Computed values

the Σ3 (331)/(5 5 11) [1-10] asymmetric tilt grain boundary in iridium, fcc phase was studied in r2SCAN, where its smallest distance between two Ir atoms equals 2.60 angstrom.